trigonal K2PdC2 (space group P-3m1, No. 164) by r2SCAN shifted to the HSE06 gap -> calculated absorption onset energy minus bandgap 0.03 eV, direct absorption onset at α = 10 μm⁻¹ 2.41 eV, α_direct at λ = 589 nm 0.00 per μm, η_max of an ideal 0.5 μm thick solar cell (direct transitions only) 16.2 %
monoclinic Rb2Na2PuSe4 (space group C2/m, No. 12) by r2SCAN+rVV10 shifted to the HSE06 gap -> 589 nm index of refraction with vibration direction approximately normal to (100) 2.08, n (λ = 589 nm, E at 17° to b) 2.57, 589 nm refractive index for polarization 17° off the c-axis 2.45
monoclinic (H3O)Cr(H5O2)F5·2H2O (space group Pc, No. 7) by r2SCAN+U+rVV10 -> nearest-neighbour bond length d(O–H) 0.98 angstrom, nearest-neighbour bond length d(H–F) 1.52 angstrom, nearest-neighbour bond length d(Cr–F) 1.89 angstrom
orthorhombic Ca7Tl3N2 (space group Cmmm, No. 65) by DFT (r2SCAN) (remark: metallic, and in good metals electrons carry most of the heat) -> bulk/shear modulus ratio 1.44, speed of sound (longitudinal) 4.18 km/s, S-wave velocity VS 2.51 km/s, average speed of sound 2.78 km/s, θ_Debye 285 K, minimum lattice thermal conductivity 0.61 W/mK
Hf3Zn2Al3 (space group Cmcm) by DFT (r2SCAN) -> absorption cross section per unit volume of a small sphere in water from 400 to 700 nm 16 μm²/μm³, absorption cross section per unit volume of a small sphere in water from 700 to 1350 nm 5.3 μm²/μm³
tetragonal Tl2PbTa2O7 (space group I4/mmm, No. 139) by DFT (r2SCAN) -> EFG Vzz (Tl) 7.68 ×10²¹ V/m², ηQ(Tl) 0.00, EFG Vzz (Pb) 5.49 ×10²¹ V/m², ηQ(Pb) 0.00, EFG Vzz (Ta) -10.9 ×10²¹ V/m², ηQ(Ta) 0.00
trigonal PbAlAtO6 (space group P312, No. 149) by DFT (r2SCAN) -> atomic volume 14.1 A^3/atom
monoclinic La2Cu7Ga3 (space group P2/m, No. 10) by DFT (r2SCAN) -> formation energy from the elements -0.34 eV atom⁻¹
rhombohedral Ca3Pd2Au7 (space group R-3m, No. 166) by DFT (r2SCAN) -> mean Bader charge on calcium atoms 1.45 e, mean Bader charge on palladium atoms -0.27 e, mean Bader charge on gold atoms -0.55 e
orthorhombic CsTlTiO3 (space group Cmcm, No. 63) by DFT (r2SCAN) -> EFG Vzz (Ti) 0.71 ×10²¹ V/m², ηQ(Ti) 0.63, magnitude of the Ti quadrupole coupling constant 4.24 MHz, highest ν_NQR(Ti) 0.871 MHz
ScNiGa2 (space group Cmcm) by DFT (r2SCAN) -> magnitude of the Ni quadrupole coupling constant 11.1 MHz, highest ν_NQR(Ni) 5.74 MHz, EFG Vzz (Ga) 5.24 ×10²¹ V/m², ηQ(Ga) 0.06, magnitude of the Ga quadrupole coupling constant 21.7 MHz, highest ν_NQR(Ga) 10.8 MHz
monoclinic BaCaB2O5 (space group P2_1/c, No. 14) by r2SCAN shifted to the HSE06 gap -> zero-frequency electronic refractive index 1.67, high-frequency dielectric constant 2.78, refractive index at a wavelength of 589 nm 1.68, zero-frequency electronic birefringence Δn(0) 0.046, birefringence Δn at 589 nm 0.048, Abbe number 62
tetragonal Ca6Bi3O2 (space group I4/mmm, No. 139) by r2SCAN+rVV10 -> compression modulus 50 GPa
La2RuB10 (space group Pbam), 99Ru Mössbauer spectrum by DFT (r2SCAN) -> isomeric shift of ruthenium referred to Ru metal -0.05 mm/s, Ru Mössbauer quadrupole coupling constant e²qQ -0.34 mm/s, EFG Vzz (Ru) -4.37 ×10²¹ V/m², ηQ(Ru) 0.32
hexagonal Ca2IrAl3 (space group P6_3/mmc, No. 194) by DFT (r2SCAN) -> occupation n_5d per Ir atom 8.3, Ir 5d-band center vs. EF (occupied states) -2.54 eV, occupation n_3p per Al atom 2.6, Al 3p-band center vs. EF (occupied states) -2.72 eV
Ba2HgTeO6 (space group C2/m) by hybrid DFT (HSE06) -> calculated Eg 2.08 eV